[r2SCAN with HSE06 band edges] Ba₂LaTaO₆ in C2/m, La_Ta center, at the defect's most favorable μ limit (remark: further charges may be stable): E_f(q = -1, EF = E_VBM) = 4.31 eV, E_f(q = -2, EF = E_VBM) = 5.66 eV
[DFT-r2SCAN] GaAs in F4̄3m, vacancy-mediated aluminum diffusion on the gallium sublattice, zinc-blende, q=-3: E_mig for 3D diffusion = 2.03 eV, highest transition state energy for dopant hopping = 1.92 eV
[r2SCAN with HSE06 band edges] MgTiIrAl in F4̄3m, Si_Al center, at the defect's most favorable μ limit: E_f(q = +1, EF = E_VBM) = 0.11 eV, E_f(q = 0, EF = E_VBM) = 1.72 eV
[DFT-r2SCAN] Hf5Ge3 in P63/mcm, (10-10) surface, ending in Ge over Hf: mean in-plane tensile surface stress = 3.3 N/m